First-principles data

formula & symmetry & functional & remark & net spin moment [μ_B/atom] \\
\hline
Cr2VS3 & P63/mcm & DFT-r2SCAN & - & 0.00 \\
AgMnF4 & P-1 & r2SCAN+rVV10 & the magnetic order is undecided & 0.67 \\
CoAlH$_{6}$ & R$\bar{3}$, rhombohedral & DFT-r2SCAN & - & 0.00 \\
CsBiS$_{2}$ & C2/c, monoclinic & r2SCAN+rVV10 & - & 0.00 \\